With r2SCAN+rVV10, we obtain for amorphous Si3N4 with NH2 and NH (rearranged, 2.6 NH2/nm² replaced by F) (surface area of 1.16 nm² per cell) (remark: one patch of a glass that a learned potential made) a ⟨q_Bader⟩ before modification, surface Si sites taking up 1 added F of 3.19 e, a final-state mean Bader charge of surface silicon bonded to 1 added F of 3.24 e, an avg. Si-N back bond length, surface before modification, intact bonds, surface Si with 1 added F of 1.768 angstrom and a mean bond distance from surface Si carrying 1 added F to its back-bonded N neighbours, intact bonds, after modification of 1.751 angstrom.

With PBEsol on HSE06 geometries, we obtain for a Si dangling bond (backed by three Si, a centre of the Pb family) (charge +1; 1.3 Å into the Si from the interface; nearest its centre are Si at 0.0 Å, Si at 2.3 Å and Si at 2.3 Å) in a stack of SiO2 on (110) silicon (remark: atoms' shifts narrowly missed their lab check; one small model of the interface) an O 1s ΔBE due to the defect (initial state, single atom, r = 4.1 Å from the defect centre) of 0.33 eV and a Si 2p ΔBE due to the defect (initial state, single atom, r = 4.2 Å from the defect centre) of 0.30 eV.

With a collision-limit estimate on PBE0-D3(BJ), we obtain for the gas-phase reaction [Zn(NMe2)2]2 → 2 Zn(NMe2)2 (remark: not checked against measurements) a log10 of an upper bound on the high-pressure rate constant in s⁻¹ at 200 °C of 2.4, a log10 of an upper bound on the high-pressure rate constant in s⁻¹ at 300 °C of 5.3 and a log10 of an upper bound on the high-pressure rate constant in s⁻¹ at 400 °C of 7.2.

Calculations on the reaction Mo(CO)6 → Mo(CO)5* + CO on amorphous Ta2O5 with 4.7 OH per nm² (1.27 nm² cell, gas at 10 Pa) with transition-state theory on rev-vdW-DF2//r2SCAN+rVV10 (remark: not checked against measurements; one patch of a glass that a learned potential made; the slab has a lower form) yield an Arrhenius activation energy of the gaseous product's desorption step, 250 °C of 0.17 eV and a log10 of the first-order rate constant for desorption of the gaseous product in s⁻¹ at 250 °C of 12.6.